Computed values

According to PET-OMAD-S (machine-learned potential), a neutral Va$_{\mathrm{Nb}}$ center (site 1 of 2) in triclinic Nb$_{2}$WMoSe$_{8}$ in P1 (24-atom cell, from the pure elements) (remark: doubtful: it includes the strain energy of another functional's geometry) has a formation energy E$_{f}$ of 5.4 eV.

At the vdW-DF3-opt2 level, a neutral Al$_{\mathrm{Sb}}$ center (site 2 of 3) in monoclinic GaAl$_{5}$As$_{3}$Sb$_{3}$ in Pm (48-atom cell, from the pure elements) (remark: doubtful: it includes the strain energy of another functional's geometry) shows a formation energy E$_{f}$ of 2.3 eV.

According to r2SCAN+D3(BJ)-ATM, a neutral Va$_{\mathrm{Pt}}$ center (site 3 of 6) in monoclinic Ir$_{2}$Pt$_{6}$GeSi$_{7}$ in Pm (32-atom cell, from the pure elements) (remark: doubtful: it includes the strain energy of another functional's geometry) has a formation energy E$_{f}$ of 1.8 eV.

At the HSE level, a neutral Va$_{\mathrm{B}}$ center (site 2 of 2) in rhombohedral YbAl$_{3}$B$_{4}$O$_{12}$ in R32 (40-atom cell, from the pure elements) (remark: doubtful: it includes the strain energy of another functional's geometry) shows a formation energy E$_{f}$ of 11.1 eV.

At the r²SCAN level, a neutral Va$_{\mathrm{In}}$ center in rhombohedral Ba$_{2}$Pd$_{3}$In in R-3m (24-atom cell, from the pure elements) shows a formation energy E$_{f}$ of 1.5 eV.

According to SevenNet-l3i5 (machine-learned potential), a neutral Ba$_{\mathrm{La}}$ center in monoclinic BaLaAgS$_{3}$ in C2/m (36-atom cell, from the pure elements) has a formation energy E$_{f}$ of 1.5 eV.

At the HSE level, a neutral Ba vacancy (14-fold site) in Ba4Ni in Fdd2 (30-atom cell, Ni-rich) (remark: doubtful: it includes the strain energy of another functional's geometry) shows a formation energy E$_{f}$ of 1.7 eV.

At the GGA-PBEsol level, a neutral Ag vacancy in Co6AgCu in C2/m (32-atom cell, from the pure elements) shows a formation energy E$_{f}$ of 0.9 eV.

At the DFT-LDA level, a neutral Sn$_{\mathrm{Si}}$ center (site 3 of 13) in monoclinic ordered Sn$_{0.1875}$Si$_{0.8125}$ in Cm (48-atom cell, Sn-rich) (remark: doubtful: it includes the strain energy of another functional's geometry) shows a formation energy E$_{f}$ of 0.0 eV.

According to MS2, a neutral F$_{\mathrm{i}}$ center in tetragonal PdTl$_{2}$F$_{5}$ in P4/mmm (32-atom cell, from the pure elements) (remark: doubtful: it includes the strain energy of another functional's geometry) has a formation energy E$_{f}$ of -2.0 eV.

At the AM05 level, a neutral Pt vacancy (site 4 of 4) in YPt9Ga2 in P4/mmm (24-atom cell, from the pure elements) (remark: doubtful: it includes the strain energy of another functional's geometry) shows a formation energy E$_{f}$ of 1.8 eV.

According to GGA-PBEsol, a neutral Va$_{\mathrm{Cr}}$ center in tetragonal WCrCo$_{2}$ in P4/mmm (32-atom cell, from the pure elements) has a formation energy E$_{f}$ of 2.3 eV.

According to GGA-PBEsol, a neutral Va$_{\mathrm{Au}}$ center in tetragonal SrAuZn$_{3}$ in I4mm (25-atom cell, from the pure elements) has a formation energy E$_{f}$ of 1.5 eV.

At the r²SCAN level, a neutral Sn$_{\mathrm{Au}}$ center in tetragonal NiAuSn$_{4}$ in P4/mmm (24-atom cell, from the pure elements) shows a formation energy E$_{f}$ of 1.4 eV.

At the DFT-LDA level, a neutral Va$_{\mathrm{B}}$ center in trigonal Ga$_{3}$BN$_{2}$P$_{2}$ in P3m1 (32-atom cell, from the pure elements) (remark: doubtful: it includes the strain energy of another functional's geometry) shows a formation energy E$_{f}$ of 3.0 eV.

According to HSE, a neutral S$_{\mathrm{Pb}}$ center in triclinic Pb$_{2}$Sn$_{2}$S$_{3}$Te in P-1 (32-atom cell, from the pure elements) (remark: doubtful: it includes the strain energy of another functional's geometry) has a formation energy E$_{f}$ of 1.7 eV.

According to TM, a neutral Va$_{\mathrm{Se}}$ center in orthorhombic Cd$_{4}$SSe$_{2}$Te in Amm2 (32-atom cell, from the pure elements) (remark: doubtful: it includes the strain energy of another functional's geometry) has a formation energy E$_{f}$ of 2.4 eV.

At the SevenNet-0 (machine-learned potential) level, a neutral Y-on-Ni antisite (site 1 of 3) in Y2Ni4AuAs3 in P-4m2 (30-atom cell, from the pure elements) shows a formation energy E$_{f}$ of 1.0 eV.

At the DFT-LDA level, a neutral Va$_{\mathrm{S}}$ center (site 1 of 3) in monoclinic Mg$_{2}$Pb$_{3}$S$_{3}$Se$_{2}$ in Cm (30-atom cell, from the pure elements) (remark: doubtful: it includes the strain energy of another functional's geometry) shows a formation energy E$_{f}$ of 3.1 eV.

At the MACE-MPA-0 (machine-learned potential) level, a neutral Ni$_{\mathrm{Ge}}$ center (4-fold site) in tetragonal Ba$_{2}$Pt$_{4}$NiGe$_{3}$ in P-4m2 (30-atom cell, from the pure elements) shows a formation energy E$_{f}$ of 1.3 eV.

At the r²SCAN level, a neutral Va$_{\mathrm{Cl}}$ center in cubic dicesium sodium yttrium hexachloride in Fm-3m (30-atom cell, from the pure elements) (remark: doubtful: it includes the strain energy of another functional's geometry) shows a formation energy E$_{f}$ of 4.8 eV.

At the DFT-LDA level, a neutral S$_{\mathrm{Pt}}$ center in trigonal HfPtS$_{4}$ in P-3m1 (24-atom cell, from the pure elements) (remark: doubtful: it includes the strain energy of another functional's geometry) shows a formation energy E$_{f}$ of 2.3 eV.

At the HSE level, a neutral Va$_{\mathrm{Te}}$ center (site 5 of 8) in monoclinic ordered Cd$_{0.375}$Hg$_{0.625}$Te in Cm (32-atom cell, from the pure elements) (remark: doubtful: it includes the strain energy of another functional's geometry) shows a formation energy E$_{f}$ of 2.1 eV.

According to r²SCAN, a neutral O vacancy (site 3 of 3) in LiMnBO3 in P-6 (36-atom cell, from the pure elements) (remark: not the ground state) has a formation energy E$_{f}$ of 6.4 eV.